In3GaO6 (indium gallium oxide) (space group R3), +1.5% biaxial strain in the (0001) plane
functional: PBE+D3
electron effective mass: 0.16 m₀

PbWO5 (lead tungsten oxide) (space group Amm2), on the lattice of GeWO5
functional: HSE06
calculated band gap E_g: 1.22 eV